Calculations on trigonal U2SbN2 in P-3m1, no. 164 with SevenNet-0 (machine-learned potential) yield a wavenumber of the lowest-lying optical phonon at the Brillouin zone centre (negative if imaginary) of 82.04 cm^-1.

With MACE-MPA-0 (machine-learned potential), we obtain for monoclinic Cd4Hg6TeS3Se6 in Pm, no. 6 a wavenumber of the lowest-lying optical phonon at the Brillouin zone centre (negative if imaginary) of 16.63 cm^-1.

Calculations on rhombohedral NbSi7C3Ge5 in R3m, no. 160 with PET-MAD-S 1.6 (machine-learned potential) yield a wavenumber of the lowest-lying optical phonon at the Brillouin zone centre (negative if imaginary) of 38.00 cm^-1.

With DFT (PBEsol), we obtain for Mg3GaN3 in P63/mmc a wavenumber of the lowest-lying optical phonon at the Brillouin zone centre (negative if imaginary) of 35.64 cm^-1.

Calculations on orthorhombic RuF2Cl2 in Cmmm, no. 65 with rVV10 (remark: not the ground state) yield a wavenumber of the lowest-lying optical phonon at the Brillouin zone centre (negative if imaginary) of 64.59 cm^-1.

With AM05, we obtain for tetragonal Ir2NiSn in P4/mmm, no. 123 a wavenumber of the lowest-lying optical phonon at the Brillouin zone centre (negative if imaginary) of 94.23 cm^-1.

With DFT-LDA, we obtain for NiPd2Co in I4/mmm a wavenumber of the lowest-lying optical phonon at the Brillouin zone centre (negative if imaginary) of 147.1 cm^-1.

Calculations on rhombohedral W2PtAl3 in R-3m, no. 166 with EAM (force field) (remark: doubtful: it relaxed to a cell whose proportions differ from the given one's by over 8%) yield a wavenumber of the lowest-lying optical phonon at the Brillouin zone centre (negative if imaginary) of 70.33 cm^-1.

With PET-OMAD-S (machine-learned potential), we obtain for monoclinic Sn3Se2Te in P2/m, no. 10 a wavenumber of the lowest-lying optical phonon at the Brillouin zone centre (negative if imaginary) of -44.26 cm^-1.

With BEEF-vdW, we obtain for rhombohedral LaCdPS in R-3m, no. 166 a wavenumber of the lowest-lying optical phonon at the Brillouin zone centre (negative if imaginary) of 54.34 cm^-1.

With PET-MAD-S 1.6 (machine-learned potential), we obtain for orthorhombic Pb3MgS4 in Pmn2_1, no. 31 a wavenumber of the lowest-lying optical phonon at the Brillouin zone centre (negative if imaginary) of 17.94 cm^-1.

Calculations on triclinic C5H10N2NiO8 in P-1, no. 2 with r2SCAN+rVV10 yield a wavenumber of the lowest-lying optical phonon at the Brillouin zone centre (negative if imaginary) of 37.72 cm^-1.